Computed values

Task: estimate the r²SCAN result for Zr5Al3C in P63/mcm.
Answer: real relative permittivity (n² − k²) at 633 nm -0.58 and imaginary part of the dielectric function at 633 nm 19

Q: What does r²SCAN give for Sr3Ir2Ge3 in Cmcm?
A: The plasma frequency ω_p is 2.79 eV, the RMS Fermi velocity is 3.89 ×10⁵ m/s, the ρ_0λ product is 26.8 ×10⁻¹⁶ Ω m², the smallest principal plasma frequency is 1.42 eV, the ħω_p (max) is 3.99 eV and the ρλ along the most favorable axis is 13.6 ×10⁻¹⁶ Ω m².